Simulation summary

According to rVV10, a 2D slab of Nb2SnPtS8 (Pm) (1L) has a formation energy of -0.69 eV per atom.
According to DFT-HSE06, the (0 0 1) surface of Ag5AuY6 (P2/m) (22.8 Å thick film) (remark: doubtful: it includes the strain energy of another functional's geometry) has a surface energy of 1.08 J/m².
At the DFT-r2SCAN level, a (11-20) surface slab of RhLa2 (thickness ≈ 8 Å) shows a density of states within about 0.2 eV of the Fermi level of 1.151 states/eV per atom.
According to DFT-PBEsol, the (0 1 0) surface of TiMn2S4 (Cm) (6.4 Å thick film) has a mean distance to the nearest neighbour of 2.240 Å, a distance between the film's outermost nuclei of 5.755 Å and a shortest distance between two atoms of 2.150 Å.